{"compound": "gaseous C4F10⁺", "system": "doublet, cation of: decafluorobutane", "method": "ωB97X-D3(BJ)", "lowest Hirshfeld spin population on one C atom": 0.04, "highest Hirshfeld spin population on one C atom": 0.23}